crystal & space group & case & functional & remark & result \\
\hline
Co2Pt2Cu3 & C2/m & - & HSEsol & - & calculated electronic band gap 0.00 eV \\
Ca2Si3O8 & C2/m & -0.5% biaxial strain in the (001) plane & DFT-PBEsol & - & V/N 10.4 Å³/atom \\
tetragonal NiRhMo$_2$ & P4/mmm & - & DFT-PBEsol & - & lowest q = 0 optical phonon frequency ν$_{opt}$ (minus sign if imaginary) 138.6 cm^-1 \\
Ta2Se3 & P21/m & -0.75% biaxial strain in the (100) plane & PET-OMAD-S (machine-learned potential) & - & V/N 19.2 Å³/atom \\
Zn7HgSe7Te & P3m1 & - & DFT (r2SCAN) & - & hole effective mass (harmonic mean over directions) 0.330 m₀ \\
rhombohedral HfZnO$_3$ & R3c & - & PBEsol+U & doubtful & hole effective mass (harmonic mean over directions) 1.791 m₀ \\
orthorhombic Ta$_2$ZrC & Cmmm & - & DFT (LDA) & doubtful: it includes the strain energy of another functional's geometry & formation enthalpy -0.42 eV/atom \\
orthorhombic Pb$_5$In$_7$ & Pmm2 & - & hybrid DFT (HSE06) & - & near-Fermi-level density of states (DOS, window half-width ≈ 0.4 eV) 0.408 states/eV per atom \\
MoSeTe & P1 & - & rev-vdW-DF2 & - & density 7.118 g/cm^3; avg. NN distance r$_{NN}$ 2.615 Å; length of lattice vector a 6.765 Å; length of lattice vector b 7.021 Å; length of lattice vector c 7.515 Å; average distance from the Mo site to its 8 nearest neighbors 2.714 Å \\
rhombohedral BiCd$_2$AcO$_6$ & R3 & ordered R3 structure with 40% unlike-atom pairs & DFT (r2SCAN) & - & total energy minus that of the R3 configuration in which 71% of pairs are unlike 32.31 meV atom⁻¹ \\
tetragonal SnPb$_4$Se$_3$Te$_2$ & I4mm & +1% biaxial strain parallel to (001) & sX-LDA & - & calculated minimum direct energy gap 0.538 eV \\
orthorhombic Ge$_4$SPoTe$_2$ & Fmm2 & +0.8% biaxial strain parallel to (001) & DFT (r2SCAN) & - & V/N 27.5 Å³/atom \\
triclinic Ti$_{10}$ON & P-1 & - & DFT (r2SCAN) & - & length of lattice vector a 5.113 Å; length of lattice vector b 5.580 Å; length of lattice vector c 7.576 Å; density 4.707 g/cm^3; avg. NN distance r$_{NN}$ 2.066 Å; smallest first-neighbour distance of titanium 2.044 Å \\
Sc4Ir3 & R-3m & - & DFT (LDA) & doubtful: it includes the strain energy of another functional's geometry & formation enthalpy -0.91 eV/atom \\
hexagonal KRbCs$_4$Sb$_2$ & P-6m2 & - & PBEsol+D3(BJ) & doubtful: it includes the strain energy of another functional's geometry & formation enthalpy -0.42 eV/atom \\
tetragonal Ga$_2$Ti$_2$Fe & P4/mbm & +1.5% biaxial strain parallel to (001) & PET-OMat-S (machine-learned potential) & - & energy difference ΔE with respect to the unstrained lattice 3.459 meV atom⁻¹; mean in-plane normal stress in the tension-positive convention 2.518 GPa \\
hexagonal MoNb$_2$Ta$_2$P$_5$ & P-6m2 & ordered P-6m2 structure with 0% unlike-atom pairs & MS1 & doubtful: it includes the strain energy of another functional's geometry & total energy minus that of the P-6m2 configuration in which 13% of pairs are unlike -2.485 meV atom⁻¹ \\
tetragonal ordered IrGa$_{0.2}$Al$_{0.8}$ & P4/mmm & - & DFT-PBEsol & - & V/N 13.4 Å³/atom \\
monoclinic Cd$_2$PbSeTe$_2$ & Cm & - & OFR2 & doubtful: it includes the strain energy of another functional's geometry & formation enthalpy -0.42 eV/atom \\
monoclinic Ta$_2$AlYO$_8$ & P2 & - & DFT-PBEsol & - & formation enthalpy -3.13 eV/atom \\
monoclinic C$_4$I$_2$F$_6$Te & C2/c & - & SG4 & doubtful & hole effective mass (harmonic mean over directions) 6.541 m₀ \\
Hf4TiSe5Te5 & P3m1 & - & PET-MAD-S 1.6 (machine-learned potential) & doubtful: it includes the strain energy of another functional's geometry & formation enthalpy -1.22 eV/atom \\
C8H4Cr2S8P2 & Cmce & - & LDA+U & doubtful & conduction-band effective mass 1.73 m₀ \\
Li2GaMnSe4 & P2/m & - & DFT (r2SCAN) & - & formation enthalpy -0.96 eV/atom \\